HNMe2 adsorbed on TiN(111), with a full layer of O in the places of the next N, and H on one O in three, coverage 1.08 per nm², reacted: C2H8N (with H from the surface, unbound); r2SCAN+rVV10 (remark: not checked against measurements; an idealized termination; other products may be lower); ΔE_ads, reactive, from the gas phase (exothermic < 0) -1.10 eV
aniline adsorbed on GaN(0001), with OH on three in four of the top Ga atoms and H2O on the rest, coverage 0.95 per nm², reacted: C6H8N (with H from the surface, unbound); HSE06-D3//r2SCAN+rVV10 (remark: not checked against measurements; the slab has an unscreened polarization field; the surface is metastable, as it has a lower form; other products may be lower); ΔE_ads, reactive, from the gas phase (exothermic < 0) -0.97 eV
adsorption structure of PCl3 on bare, non-hydroxylated m-ZrO2(-111), coverage 0.75 per nm², reacted: split into PCl2 (on O and Zr) and Cl (on Zr), 1 P-Cl bond opened; HSE06-D3//r2SCAN+rVV10 (remark: not checked against measurements; other products may be lower); ΔE_ads, reactive, from the gas phase (exothermic < 0) -3.23 eV
Sn(NMe2)4 adsorbed on α-cristobalite SiO2(101) with 2.4 OSiMe3 and 2.4 OH per nm², coverage 0.61 per nm², reacted: split into SnC4H12N2 (unbound), C2H6N (on Si) and C3H9N (with CH3 from the surface, unbound), 2 Sn-N bonds opened; HSE06-D3//r2SCAN+rVV10 (remark: not checked against measurements; one of several forms of this termination; other products may be lower); ΔE_ads, reactive, from the gas phase (exothermic < 0) -1.47 eV
MeCHO adsorbed on hydroxylated anatase TiO2(001), with 4.7 terminal OH per nm², coverage 0.78 per nm², reacted: C2H5O2 (with OH from the surface, on Ti); rev-vdW-DF2//r2SCAN+rVV10 (remark: not checked against measurements; the real surface's reconstruction is left out; other products may be lower); ΔE_ads, reactive, from the gas phase (exothermic < 0) -0.79 eV
SiMe3Cl adsorbed on aminated monoclinic HfO2(001), with 3.8 bridging NH2 and 3.8 bridging OH per nm², coverage 0.95 per nm², reacted: split into SiC3H9 (on N) and Cl (on Hf), 1 Si-Cl bond opened; ωB97M-V//r2SCAN+rVV10 (remark: not checked against measurements; the surface is metastable, as it has a lower form; other products may be lower); ΔE_ads, reactive, from the gas phase (exothermic < 0) -1.15 eV
acetylacetone (enol) adsorbed on Si(110), with one H on each top Si atom, coverage 0.80 per nm², reacted: C5H9O2 (with H from the surface, on Si), 1 C-H bond opened and 1 C-H bond formed; HSE06-D3//r2SCAN+rVV10 (remark: not checked against measurements; other products may be lower); ΔE_ads, reactive, from the gas phase (exothermic < 0) -1.12 eV
C2H4 adsorbed on amorphous Si3N4 with 4.3 NH2 and 4.3 NH per nm², coverage 0.86 per nm², reacted: 1 of its C on 1 Si, 1 of its C on 1 N, inserted into a surface bond, and in the surface 1 Si-N bond opened; HSE06-D3//r2SCAN+rVV10 (remark: not checked against measurements; one small patch, and a learned potential made the glass; the surface is metastable, as it has a lower form; other products may be lower); ΔE_ads, reactive, from the gas phase (exothermic < 0) -0.71 eV
AlMe2Cl adsorbed on bare Cu2O(111), coverage 0.81 per nm², reacted: split into AlCH3Cl (on Cu and O) and CH3O (with O from the surface, unbound), 1 Al-C bond opened; ωB97M-V//r2SCAN+rVV10 (remark: not checked against measurements; counts from the monomer, though the vapour can be largely dimers; the surface is metastable, as it has a lower form; other products may be lower); ΔE_ads, reactive, from the gas phase (exothermic < 0) -4.09 eV
EtSH adsorbed on bare NiSi(010), in the setting Pnma, whose b is the shortest axis, coverage 0.89 per nm², reacted: split into C2H5S (on Si) and H (on Si), 1 S-H bond opened; vdW-DF2 (remark: not checked against measurements; the thin slab distorts; the surface is metastable, as it has a lower form; other products may be lower); ΔE_ads, reactive, from the gas phase (exothermic < 0) -1.61 eV
OH adsorbed on hydroxylated rutile SnO2(110), with 4.7 terminal OH and 4.7 bridging OH per nm², coverage 0.78 per nm², reacted: OH2 (with H from the surface, unbound); r2SCAN+rVV10 (remark: not checked against measurements; depends on the slab's thickness; other products may be lower); ΔE_ads, reactive, from the gas phase (exothermic < 0) -0.62 eV
adsorbed ClF3 on a fluorinated wz-ZnO (10-10) surface carrying 11.9 F atoms per nm², coverage 0.75 per nm², reacted: split into F2Cl (on O and Zn) and F (on Zn), 1 Cl-F bond opened; ωB97M-V//r2SCAN+rVV10 (remark: not checked against measurements; the surface is metastable, as it has a lower form; other products may be lower); ΔE_ads, reactive, from the gas phase (exothermic < 0) -1.54 eV
ZnEt2 adsorbed on Ge(100)-(2×1), with one Cl on each dimer atom, coverage 0.78 per nm², reacted: split into ZnC2H5Cl (with Cl from the surface, unbound) and C2H5 (on Ge), 1 Zn-C bond opened; rev-vdW-DF2//r2SCAN+rVV10 (remark: not checked against measurements; other products may be lower); ΔE_ads, reactive, from the gas phase (exothermic < 0) -1.49 eV
RuO4/freestanding 1L-MoS2 with V_S in the top S plane at a concentration of 1 per 16 sites of that plane, coverage 0.72 per nm², reacted: split into RuO3 (unbound) and O (on Mo), 1 Ru-O bond opened; RPBE-D3//r2SCAN+rVV10 (remark: not checked against measurements; other products may be lower); ΔE_ads, reactive, from the gas phase (exothermic < 0) -2.46 eV
SiCl2 on the bare molybdenum (110) surface, coverage 0.89 per nm², reacted: split into Si (on Mo) and 2 × Cl (on Mo), 2 Si-Cl bonds opened; r2SCAN+rVV10 (remark: this method missed its lab check; other products may be lower); ΔE_ads, reactive, from the gas phase (exothermic < 0) -5.90 eV
HF/ZrN(100) adsorption system with a bare substrate, coverage 0.73 per nm², reacted: split into F (on Zr) and H (on Zr), 1 F-H bond opened; vdW-DF2 (remark: the same calculation in r2SCAN+rVV10 missed its lab check); ΔE_ads, reactive, from the gas phase (exothermic < 0) -2.97 eV
AlMe3 adsorbed on fluorinated β-Ga2O3(010), with 2.9 terminal F and 8.7 bridging F per nm², coverage 0.73 per nm², reacted: split into AlC2H6 (on F) and CH3 (on Ga), 1 Al-C bond opened; rev-vdW-DF2//r2SCAN+rVV10 (remark: not checked against measurements; counts from the monomer, though the vapour can be largely dimers; the surface is metastable, as it has a lower form; other products may be lower); ΔE_ads, reactive, from the gas phase (exothermic < 0) -3.26 eV
MeOH adsorbed on amorphous InGaZnO4 with 6.9 OH per nm², coverage 0.86 per nm², reacted: split into CH3O (on Ga) and H (on O), 1 O-H bond opened; ωB97M-V//r2SCAN+rVV10 (remark: not checked against measurements; one small patch, and a learned potential made the glass; the surface is metastable, as it has a lower form; other products may be lower); ΔE_ads, reactive, from the gas phase (exothermic < 0) -1.23 eV
TaF5 adsorbed on bare W(110), coverage 0.88 per nm², reacted: split into TaF4 (on W) and F (on W), 1 Ta-F bond opened; rev-vdW-DF2 (remark: the same calculation in r2SCAN+rVV10 missed its lab check; counts from the monomer, though the vapour can be largely dimers; other products may be lower); ΔE_ads, reactive, from the gas phase (exothermic < 0) -2.29 eV
MeSH adsorbed on bare θ-TaN(0001), ending in Ta, coverage 1.12 per nm², reacted: split into CH3S (on Ta) and H (on Ta), 1 S-H bond opened; r2SCAN+rVV10 (remark: this method missed its lab check; the surface is metastable, as it has a lower form; other products may be lower); ΔE_ads, reactive, from the gas phase (exothermic < 0) -4.74 eV
MoOCl4 on the bare ruthenium (0001) surface, coverage 0.99 per nm², reacted: split into MoOCl (on Ru) and 3 × Cl (on Ru), 3 Mo-Cl bonds opened; rev-vdW-DF2 (remark: the same calculation in r2SCAN+rVV10 missed its lab check); ΔE_ads, reactive, from the gas phase (exothermic < 0) -5.86 eV
H2O2 adsorbed on Ir(111), with a quarter layer of O in fcc hollows (2×2), coverage 0.98 per nm², reacted: split into 2 × OH (on Ir), 1 O-O bond opened; rev-vdW-DF2 (remark: not checked against measurements; other products may be lower); ΔE_ads, reactive, from the gas phase (exothermic < 0) -3.10 eV
BuPO3H2 adsorbed on Si0.5Ge0.5(100)-(2×1), with one H on each dimer atom, coverage 0.41 per nm², reacted: split into C4H10PO3 (on Si) and H (on Ge), 1 O-H bond opened; rev-vdW-DF2//r2SCAN+rVV10 (remark: not checked against measurements; one random arrangement of the alloy; other products may be lower); ΔE_ads, reactive, from the gas phase (exothermic < 0) -1.04 eV
HCl adsorbed on fluorinated hexagonal La2O3(0001), with 15.0 F per nm², coverage 0.83 per nm², reacted: split into Cl (on La) and H (on F), 1 Cl-H bond opened; HSE06-D3//r2SCAN+rVV10 (remark: not checked against measurements; one of several forms of this termination; the surface is metastable, as it has a lower form; other products may be lower); ΔE_ads, reactive, from the gas phase (exothermic < 0) -0.51 eV
HfCp(NMe2)3 adsorbed on bare bixbyite In2O3(111), coverage 0.56 per nm², reacted: split into HfC11H22N3 (on O) and H (on O), 1 C-H bond opened; r2SCAN+rVV10 (remark: not checked against measurements; electrons probably enter the slab's conduction band, so it's sensitive to the cell and method; other products may be lower); ΔE_ads, reactive, from the gas phase (exothermic < 0) -1.90 eV
MoF6 on the bare cobalt (0001) surface, coverage 1.19 per nm², reacted: split into MoF5 (on Co) and F (on Co), 1 Mo-F bond opened; rev-vdW-DF2 (remark: the same calculation in r2SCAN+rVV10 missed its lab check; other products may be lower); ΔE_ads, reactive, from the gas phase (exothermic < 0) -1.38 eV
C2H5SH(ads) on clean Ni(111), coverage 1.20 per nm², reacted: split into C2H5S (on Ni) and H (on Ni), 1 S-H bond opened; r2SCAN+rVV10 (remark: this method missed its lab check; other products may be lower); ΔE_ads, reactive, from the gas phase (exothermic < 0) -2.55 eV
H2S/bixbyite-Y2O3(111) (clean surface), coverage 0.52 per nm², reacted: split into SH (on Y) and H (on O), 1 S-H bond opened; RPBE-D3//r2SCAN+rVV10 (remark: not checked against measurements; other products may be lower); ΔE_ads, reactive, from the gas phase (exothermic < 0) -2.28 eV
atomic N adsorbed on hydroxylated α-Al2O3(0001), with 15.3 bridging OH per nm², coverage 0.73 per nm², reacted: NH (with H from the surface, on O); ωB97M-V//r2SCAN+rVV10 (remark: not checked against measurements; other products may be lower); ΔE_ads, reactive, from the gas phase (exothermic < 0) -1.85 eV
H2S-adsorbed slab of hydroxylated tetragonal SrTiO3(001), SrO-ended, with 3.3/nm² OH bridging pairs of Sr and 3.3/nm² lattice OH, coverage 0.83 per nm², reacted: split into SH (on Sr) and H (on O), 1 S-H bond opened; HSE06-D3//r2SCAN+rVV10 (remark: not checked against measurements; the real surface's reconstruction is left out; the surface is metastable, as it has a lower form; other products may be lower); ΔE_ads, reactive, from the gas phase (exothermic < 0) -1.48 eV
AlMe2(OiPr) adsorbed on bare Ti(0001), coverage 0.84 per nm², reacted: split into AlC2H5 (on Ti), H (on Ti) and C3H7O (on Ti), 1 Al-O and 1 C-H bonds opened; r2SCAN+rVV10 (remark: this method missed its lab check; the slab's magnetism is unchecked; the slab's magnetism is probably much exaggerated; counts from the monomer, though the vapour can be largely dimers; other products may be lower); ΔE_ads, reactive, from the gas phase (exothermic < 0) -5.18 eV